Calculated properties

low quartz (silicon dioxide), carbon–sodium complex (C_Si–Na_i), charge 0, spin 1/2, about C1 symmetry, nucleus: Si with 4 O at 1.60 to 1.65 Å, 2.69 Å from the atom with the most spin by PBEsol on HSE06 geometries -> site spin magnetisation (Voronoi-cell integration) 0.005 electrons
diamond-cubic Ge (space group Fd-3m), W on Ge's site, at the measured lattice, charge -1, spin 1/2, about D2d symmetry, nucleus: Ge with 4 Ge at 2.45 Å, 6.17 Å from the atom with the most spin, mean of 4 alike by DD-PBE0 on HSE06 geometries -> site spin magnetisation (Voronoi-cell integration) 0.005 electrons
silicon-I, gold–manganese complex (Au_Si–Mn_i), charge -1, spin 5/2, about C3v symmetry, nucleus: Si with 4 Si at 2.36 Å, 4.51 Å from the atom with the most spin, mean of 3 alike by PBEsol on HSE06 geometries (remark: not a gapped ground state in this method; sensitive to the k-mesh) -> site spin magnetisation (Voronoi-cell integration) 0.010 electrons
polar orthorhombic hafnium dioxide (space group Pca21), fluorine–nitrogen complex (F_O–N_O), charge +1, spin 1/2, on the O site with 3 Hf at a mean 2.10 Å and the O site with 3 Hf at a mean 2.10 Å, about C1 symmetry, nucleus: F with 3 Hf at 2.13 to 2.34 Å, part of the defect, 2.86 Å from the atom with the most spin by r2SCAN on HSE06 geometries (remark: the electron may be partly the host's own) -> site spin magnetisation (Voronoi-cell integration) -0.002 electrons
alpha-aluminium oxide, lanthanum–silicon complex (La_Al–Si_Al), charge 0, spin 1/2, about C1 symmetry, nucleus: O with 1 Si at 1.71 Å, 2 Al at 1.83 to 1.93 Å and 1 La at 2.55 Å, 1.71 Å from the atom with the most spin by r2SCAN on HSE06 geometries (remark: this charge is never the stable one) -> site spin magnetisation (Voronoi-cell integration) 0.081 electrons
4H-SiC (space group P63mc), As on Si's site next to Mg on Si's site, 4H polytype, charge 0, spin 1/2, on the quasi-cubic site of Si and the quasi-cubic site of Si, about C1 symmetry, nucleus: Si with 4 C at 1.87 to 1.89 Å, 1.87 Å from the atom with the most spin by HSE06 -> site spin magnetisation (Voronoi-cell integration) 0.005 electrons, PAW-sphere s spin population of the atom -0.003 electrons, local p-channel spin population (PAW-sphere projection) -0.008 electrons, d-orbital spin population in the atom's PAW sphere 0.011 electrons
orthorhombic disilicon dinitride oxide (space group Cmc21), vanadium-for-silicon substitution, charge -2, spin 3/2, about C1 symmetry, nucleus: Si with 1 O at 1.64 Å and 3 N at 1.65 to 1.76 Å, 3.28 Å from the atom with the most spin by PBEsol on HSE06 geometries -> site spin magnetisation (Voronoi-cell integration) 0.017 electrons
alpha-quartz germanium oxide, hafnium–hafnium complex (Hf_Ge–Hf_Ge), charge +1, spin 1/2, about C1 symmetry, nucleus: Hf with 4 O at 1.91 to 2.09 Å, part of the defect, 2.09 Å from the atom with the most spin by DD-PBE0 on HSE06 geometries (remark: a lower, rearranged state exists) -> site spin magnetisation (Voronoi-cell integration) -0.005 electrons
cubic indium(III) phosphide (space group F-43m), carbon–cadmium complex (C_P–Cd_In), charge -1, spin 1/2, about C3v symmetry, nucleus: P with 3 In at 2.53 to 2.55 Å and 1 Cd at 2.56 Å, 4.3 Å from the atom with the most spin, mean of 3 alike by r2SCAN on HSE06 geometries -> site spin magnetisation (Voronoi-cell integration) 0.024 electrons
rutile titania (space group P42/mnm), technetium-for-titanium substitution (Tc_Ti), charge +2, spin 1/2, about C2 symmetry, nucleus: Ti with 6 O at 1.93 to 2.07 Å, 3.63 Å from the atom with the most spin, mean of 4 alike by PBEsol on HSE06 geometries -> site spin magnetisation (Voronoi-cell integration) 0.012 electrons
zinc-blende gallium(III) phosphide (space group F-43m), arsenic-for-gallium substitution (As_Ga), charge -1, spin 1/2, about C3v symmetry, nucleus: Ga with 4 P at 2.35 to 2.36 Å, 6.97 Å from the atom with the most spin, mean of 3 alike by r2SCAN on HSE06 geometries -> site spin magnetisation (Voronoi-cell integration) 0.005 electrons
zinc-blende SiGe (space group F-43m), Sn on Ge's site next to interstitial H, an ordered alloy, charge 0, spin 1/2, about C3v symmetry, nucleus: H with 1 Si at 1.56 Å, part of the defect, 4.41 Å from the atom with the most spin by PBEsol on HSE06 geometries (remark: this charge is never the stable one; sensitive to the k-mesh) -> site spin magnetisation (Voronoi-cell integration) 0.022 electrons
hexagonal La2O3 (space group P-3m1), Hf on La's site next to Hf on La's site, charge -1, spin 1/2, about C1 symmetry, nucleus: La with 7 O at 2.29 to 2.66 Å, 6.62 Å from the atom with the most spin by PBEsol on HSE06 geometries (remark: this charge is never the stable one; the cell is far too small for this state) -> site spin magnetisation (Voronoi-cell integration) 0.006 electrons
hexagonal gallium(III) nitride, iron–silicon complex (Fe_Ga–Si_Ga), charge +1, spin 5/2, about C1 symmetry, nucleus: Ga with 4 N at 1.94 to 1.96 Å, 3.2 Å from the atom with the most spin by PBEsol on HSE06 geometries -> site spin magnetisation (Voronoi-cell integration) 0.014 electrons
baddeleyite (zirconium oxide), tantalum–yttrium complex (Ta_Zr–Y_Zr), charge -1, spin 1/2, about C1 symmetry, nucleus: Zr with 7 O at 2.07 to 2.26 Å, 3.46 Å from the atom with the most spin by PBEsol on HSE06 geometries -> site spin magnetisation (Voronoi-cell integration) 0.032 electrons
cubic yttrium(III) oxide (space group Ia-3), germanium–oxygen complex (Ge_Y–O_i), charge 0, spin 1/2, on the Y site with 6 O at a mean 2.28 Å, about C1 symmetry, nucleus: Y with 7 O at 2.17 to 3.03 Å, 2.17 Å from the atom with the most spin by PBEsol on HSE06 geometries (remark: this charge is never the stable one) -> site spin magnetisation (Voronoi-cell integration) -0.009 electrons